First-principles data

2×1 reconstructed (100) face of silicon with one OH and one hydrogen per dimer in a same-side arrangement along the row, after 1.7 OH groups per square nanometer are swapped for fluorine, recoil ejection of F from the surface, kick along the outward normal to the F atom, which has 1 F-Si bond to the surface and lies 0.66 Å below the highest atom, 1.18 nm² cell at 0 K by r²SCAN+rVV10 on r²SCAN geometries (remark: the same calculation in r2SCAN missed its lab check on differences between elements' cohesive energies) -> frozen-geometry removal energy E_rem of neutral F 5.83 eV